DFT results

| Crystal | Symmetry | System | Method | Remark | Specific surface energy [J/m^2] |
|---|---|---|---|---|---|
| B4CrW3(100) surface | Imm2, #44 | 7.7 Å thick layer | PET-OMat-S (machine-learned potential) | - | 3.5 |
| Sc6Te2Zn(10-10) surface | P-62m, #189 | 6.7 Å thick layer | BEEF-vdW | doubtful: it includes the strain energy of another functional's geometry | 0.9 |
| Pb3S2Se(100) surface | Immm, #71 | 8.4 Å thick layer | HSE06 | - | 0.2 |
| Ag2BaIn4Rh(11-20) surface | R-3m, #166 | 9.2 Å thick layer | r2SCAN | - | 0.7 |
| B2C2Sr(101) surface | I4/mcm, #140 | 8.9 Å thick layer | PET-OMAD-S (machine-learned potential) | - | 1.3 |
| niobium subcarbide (Nb2C) | P-3m1, #164 | (10-10) face, 13.5 Å thick layer | r2SCAN | doubtful: it includes the strain energy of another functional's geometry | 3.2 |
| Sc2Ni6Si | C2/m | (100) surface, 8.3 Å film | r2SCAN+rVV10 | - | 2.4 |
| WNi2 | P6/mmm | (10-10) surface, 7.0 Å film | LDA | doubtful: it includes the strain energy of another functional's geometry | 3.3 |
| C5MoTa2Zr2(010) surface | Imm2, #44 | 6.8 Å thick layer | PBEsol | - | 1.7 |
| TiTa2Ru4Al | R-3m | (11-20) surface, 10.9 Å film | r2SCAN+SOC | doubtful: it includes the strain energy of another functional's geometry | 2.6 |
| eta-TiNi3 | P63/mmc | (0001) surface, 10.3 Å film | MEAM (force field) | - | 2.1 |
| AuBa3(11-20) surface | R-3m, #166 | 6.9 Å thick layer | PBEsol | - | 0.4 |
| Ta5Pd | P4/mmm | (110) surface, 9.3 Å film | LDA | doubtful: it includes the strain energy of another functional's geometry | 2.8 |
| NiV2S4 | C2/m | (001) surface, 15.6 Å film | r2SCAN | - | 1.6 |
| BrEu2H3(11-20) surface | P-3m1, #164 | 4.0 Å thick layer | SevenNet-l3i5+D3(BJ) (machine-learned potential) | - | 0.6 |
| AlAs3Ga4N2(11-20) surface | R3m, #160 | 7.3 Å thick layer | HISS | doubtful: it includes the strain energy of another functional's geometry | 0.1 |
| PtRh2V3(110) surface | P4/mmm, #123 | 3.8 Å thick layer | HSEsol | doubtful: it includes the strain energy of another functional's geometry | 2.9 |
| Al2MgZn2(100) surface | I4/mmm, #139 | 11.6 Å thick layer | HSEsol | doubtful: it includes the strain energy of another functional's geometry | 1.2 |
| Al2CuRu(110) surface | Fm-3m, #225 | 6.3 Å thick layer | HSE06 | doubtful: it includes the strain energy of another functional's geometry | 1.5 |
| Fe2IrZr3(110) surface | P4/mmm, #123 | 4.5 Å thick layer | HISS | doubtful: it includes the strain energy of another functional's geometry | 1.5 |
| MgPb4S4Se(100) surface | Imm2, #44 | 8.1 Å thick layer | revTPSS | doubtful: it includes the strain energy of another functional's geometry | 0.4 |
| Cd2STe | Pmn21 | (100) surface, 6.5 Å film | PET-OMAD-S+D3(BJ) (machine-learned potential) | - | 0.5 |
| Pt2SrZn4(100) surface | P4_2/mnm, #136 | 11.5 Å thick layer | PBEsol | - | 1.4 |
| CsMo3S3(0001) surface | P6_3/m, #176 | 4.4 Å thick layer | HISS+SOC | doubtful: it includes the strain energy of another functional's geometry | 0.9 |